DFT results

Task: estimate the HSE06 with spin-orbit coupling where it matters, over all directions result for PoTeO$_{4}$ in No. 14 (carriers: electrons).
Answer: average electron effective mass 1.07 mₑ

Q: What does r²SCAN give for the (100) surface of PbCdO3·H2O in Amm2?
A: The specific surface energy is 0.72 J/m2.

Q: What does r²SCAN give for the (100) surface of HfMo2 in Fd-3m?
A: The specific surface energy is 2.94 J/m2.

Task: estimate the HSEsol result for Na$_{2}$Li$_{2}$Sr$_{2}$CaSi$_{2}$N$_{6}$ in No. 8.
Answer: average volume per atom 13.2 Å3/atom

Task: estimate the r2SCAN+rVV10 result for zinc hexafluorostannate in No. 225.
Answer: E$_{f}$ -2.69 eV per atom

Task: estimate the r²SCAN result for LaNi$_{2}$Al$_{3}$ in No. 63.
Answer: E$_{f}$ -0.65 eV per atom

Task: estimate the r2SCAN+U result for inverse spinel nickel gallate in No. 74.
Answer: average volume per atom 10.1 Å3/atom

Q: What does r²SCAN give for MnFe6Si in Cmmm?
A: The E$_{f}$ is -0.05 eV per atom.

Task: estimate the r²SCAN result for Ca$_{3}$Y$_{3}$Al$_{2}$ in No. 229.
Answer: bulk modulus B$_{0}$ 39 GPa

Task: estimate the r2SCAN+rVV10 result for the (0001) surface of Cs$_{2}$BaTe$_{2}$ in No. 164.
Answer: E$_{vac}$ − E$_{VBM}$ (semilocal DFT) 2.15 eV and electron affinity E$_{ea}$ calculated with a semilocal XC functional -0.16 eV

Task: estimate the DD-r2SCANH result for beta-lithium sodium sulfate in No. 159.
Answer: bandgap difference (lowest direct − fundamental, DD-r2SCANH) 0.00 eV

Q: What does r²SCAN give for TiV$_{2}$O$_{7}$ in No. 205?
A: The crystallographic density D$_{x}$ is 2.76 g/cm^3, the decomposition energy ΔE$_{d}$ (compound minus competing phases) is -18 meV per atom and the E$_{coh}$ per atom is 6.14 eV per atom.

Task: estimate the r²SCAN result for a neutral O vacancy in InAl(BO3)2 in R-3 (O-rich).
Answer: energy of formation 6.25 eV

Q: What does the study of doping limits (r2SCAN+rVV10, against HSE06's band edges) give for Na$_{2}$PSe$_{2}$S in No. 12?
A: The E$_{CBM}$ − E$_{pin}$ for n-type doping is 0.75 eV and the p-type doping limit relative to the valence band maximum is 0.62 eV.

Q: What does r2SCAN+rVV10 give for Tl$_{3}$SbO in No. 8?
A: The net magnetization is 0.00 μB/atom.

Task: estimate the r²SCAN result for YNi$_{15}$Sb$_{4}$ in No. 83.
Answer: average volume per atom 12.8 Å3/atom

Q: What does RPA, on RPBE's structures give for the (010) surface of NiPt2Si6 in Immm (sites: 2)?
A: The E$_{ads}$(H) from the RPA is 0.23 eV, the adsorption energy of CO in the random phase approximation is -0.42 eV and the RPA adsorption energy of H relative to that of CO is 0.65 eV.

Task: estimate the r²SCAN result for CdIr2S4 in Fd-3m.
Answer: crystallographic density D$_{x}$ 7.76 g/cm^3, decomposition energy ΔE$_{d}$ (compound minus competing phases) -18 meV per atom and E$_{coh}$ per atom 4.49 eV per atom

Task: estimate the r²SCAN result for Ba$_{2}$Gd$_{2}$Co$_{6}$B$_{6}$Br in No. 139.
Answer: G 67 GPa and elastic modulus (E) 166 GPa

Task: estimate the r²SCAN result for Hf$_{12}$N$_{13}$ in No. 2.
Answer: crystallographic density D$_{x}$ 12.94 g/cm^3, decomposition energy ΔE$_{d}$ (compound minus competing phases) 10 meV per atom, E$_{coh}$ per atom 7.45 eV per atom and density of states at the Fermi energy 0.25 per eV per atom

Task: estimate the r²SCAN result for alpha-BaSn(PO$_{4}$)$_{2}$.
Answer: G 42 GPa and elastic modulus (E) 104 GPa

Task: estimate the r²SCAN result for Ti$_{26}$CuC$_{26}$ in No. 225 (spin polarisation off).
Answer: theoretical VBM–CBM gap 0.00 eV

Task: estimate the r2SCAN+rVV10 result for HgZn$_{3}$Te$_{4}$ in No. 121.
Answer: G 22 GPa and elastic modulus (E) 56 GPa

Task: estimate the r²SCAN result for NiSi in Cmcm.
Answer: G 46 GPa and elastic modulus (E) 127 GPa
As measured, NiSi (Pnma) has a Young's modulus of 132 GPa (average for polycrystalline thin film).

Task: estimate the r²SCAN result for CsNi$_{4}$As$_{2}$ in No. 65.
Answer: G 32 GPa and elastic modulus (E) 82 GPa

Task: estimate the r²SCAN result for AgNb$_{3}$S$_{6}$ in No. 193.
Answer: bulk modulus B$_{0}$ 62 GPa

Task: estimate the r2SCAN+rVV10 result for Sr$_{8}$O$_{7}$ in No. 123.
Answer: bulk modulus B$_{0}$ 79 GPa

Task: estimate the r²SCAN result for CaNiPt4 in P-6m2.
Answer: E$_{f}$ -0.52 eV per atom

Q: What does r²SCAN give for TaWMo in No. 129?
A: The net magnetization is 0.00 μB/atom.

Q: What does r2SCAN+rVV10 give for the (100) surface of Rb$_{2}$CuAs in No. 63?
A: The specific surface energy is 0.31 J/m2.

Q: What does HSE06 give for PbSiC$_{2}$ in No. 156?
A: The theoretical smallest direct band-gap energy E$_{g}$,dir is 1.50 eV.

Task: estimate the r2SCAN+rVV10 result for Ac$_{2}$CoSi in No. 164 (remark: the magnetic order is undecided).
Answer: maximum atomic magnetic moment μ$_{max}$ 0.77 Bohr magnetons, μ_0M_s 0.03 T and unsigned degree of spin polarisation at E$_{F}$ 12 %